Computed values

The (100) facet of MoAlSb (I4mm, #107) (5.2 Å film) was studied in r2SCAN meta-GGA, where its workfunction equals 4.34 eV.
Cd substituting for Cu in SrPt2CuGa (I-4m2) (1 in 5) was studied in BEEF-vdW, where its near-Fermi-level density of states (DOS, window half-width ≈ 0.4 eV) equals 0.416 states/eV per atom.